{"compound": "MgHgZnSe₃ (magnesium mercury zinc selenide)", "space_group": "Imm2, No. 44", "method": "DFT (LDA)", "formation energy per atom [eV per atom]": -0.67}
{"compound": "zincblende HgTe", "method": "DFT (LDA)", "formation energy per atom [eV per atom]": -0.11, "measured": "formation enthalpy = -7.6 kcal/mol (298 K)"}
{"compound": "LaPdAs (lanthanum palladium arsenide)", "space_group": "P-6m2, No. 187", "method": "SOGGA", "formation energy per atom [eV per atom]": -1.24}
{"compound": "Ag₅NiSn₂ intermetallic", "space_group": "R3m, No. 160", "method": "DFT-HSE06", "remark": "doubtful: it includes the strain energy of another functional's geometry", "formation energy per atom [eV per atom]": 0.03}